First-principles data

| formula | space group | system | functional | result |
|---|---|---|---|---|
| BrCaI2K | P1 | +3% (001) biaxial strain | r2SCAN | longest center-to-vertex distance in the Ca coordination polyhedron 3.236 Å; lattice strain Δd/d0 of the (001) planes -3.261 % |
| Ca2CuO3 | Immm | -2% (100) biaxial strain | r2SCAN | longest center-to-vertex distance in the Ca coordination polyhedron 2.480 Å; lattice strain Δd/d0 of the (100) planes 1.025 % |
| Ca3SiO | Imma | -3.6% uniaxial strain along [010] | r2SCAN | longest center-to-vertex distance in the Ca coordination polyhedron 2.373 Å; mean transverse strain ε_trans 0.714 % |
| CaZnP | C2/m | +1% uniaxial strain along [010] | HSE06 | longest center-to-vertex distance in the Ca coordination polyhedron 3.255 Å; mean transverse strain ε_trans -0.272 % |
| Ca4Cl5P | C2/m | -2% [100] uniaxial strain | r2SCAN | longest center-to-vertex distance in the Ca coordination polyhedron 2.909 Å; mean transverse strain ε_trans 0.390 % |
| Ca4O5Sr | C2/m | -1.6% (001) biaxial strain | r2SCAN | longest center-to-vertex distance in the Ca coordination polyhedron 2.503 Å; lattice strain Δd/d0 of the (001) planes 0.955 % |
| CaO2 | Cmcm | -1.5% (001) biaxial strain | HSE06 | longest center-to-vertex distance in the Ca coordination polyhedron 2.429 Å; lattice strain Δd/d0 of the (001) planes 0.685 % |
| CaMgAsO4F | C2/c | at 4 GPa | r2SCAN | longest center-to-vertex distance in the Ca coordination polyhedron 2.601 Å; volume strain εV -3.912 % |
| Ba2Ca2Au4As3P | Cm | at 3 GPa | r2SCAN | longest center-to-vertex distance in the Ca coordination polyhedron 3.225 Å; volume strain εV -4.414 % |
| B3Ca4LaO10 | Cm | 2.5 GPa | r2SCAN | longest center-to-vertex distance in the Ca coordination polyhedron 2.733 Å; volume strain εV -2.284 % |
| Ca2Pb3O8 | C2/m | at 10 GPa | r2SCAN | longest center-to-vertex distance in the Ca coordination polyhedron 2.432 Å; volume strain εV -7.946 % |
| Ca2RuIrGaSi | Pmm2 | - | r2SCAN | longest center-to-vertex distance in the Ca coordination polyhedron 3.538 Å |
| Ca2MoO5 | C2 | at 9 GPa | HSE06 | longest center-to-vertex distance in the Ca coordination polyhedron 2.521 Å; volume strain εV -9.314 % |
| Ca2GeSe4Sn | P2/m | -1.5% (001) biaxial strain | r2SCAN | longest center-to-vertex distance in the Ca coordination polyhedron 2.985 Å; lattice strain Δd/d0 of the (001) planes 1.292 % |
| CaSb4Sr | P-1 | - | r2SCAN | longest center-to-vertex distance in the Ca coordination polyhedron 4.202 Å |
| CaAg2GeS4 | I222 | +1.5% uniaxial strain along [100] | HSE06 | longest center-to-vertex distance in the Ca coordination polyhedron 2.888 Å |
| orthorhombic CaGeO3 perovskite | - | - | r2SCAN | longest center-to-vertex distance in the Ca coordination polyhedron 2.600 Å |
| CaO3 | Aea2 | +1% biaxial strain in the (001) plane | r2SCAN | longest center-to-vertex distance in the Ca coordination polyhedron 3.077 Å; lattice strain Δd/d0 of the (001) planes -0.956 % |
| CaMgO2 | Pmmn | +2.4% (001) biaxial strain | r2SCAN | longest center-to-vertex distance in the Ca coordination polyhedron 2.393 Å; lattice strain Δd/d0 of the (001) planes -1.088 % |
| Ca2O4Sn | Pbam | - | r2SCAN | longest center-to-vertex distance in the Ca coordination polyhedron 2.773 Å |
| Al2As4Ca3 | C2/c | +1.2% (010) biaxial strain | HSE06 | longest center-to-vertex distance in the Ca coordination polyhedron 3.784 Å; lattice strain Δd/d0 of the (010) planes -0.550 % |
| Ca3MgO4 | Cmmm | -1.6% [001] uniaxial strain | r2SCAN | longest center-to-vertex distance in the Ca coordination polyhedron 2.399 Å; mean transverse strain ε_trans 0.384 % |